Calculated properties

- Mn3AuN in Pm-3m: r²SCAN+SOC (remark: not the ground state) N(E) within ~0.2 eV of EF 0.251 states/eV per atom, largest local magnetic moment (spin contribution) 3.683 μB, magnitude of the largest atomic orbital magnetic moment 0.059 μB
- Fe7Pt in Im-3m, cubic: HSEsol calculated band gap Eg 0.00 eV
- K5H4Cl in Immm, orthorhombic: DFT-HSE06 formation energy -0.58 eV/atom
- delafossite AgInO2, uniaxially strained by -1.2% along [1-100]: optB86b-vdW E_strain 0.984 meV atom⁻¹, uniaxial stress (tension positive) -1.551 GPa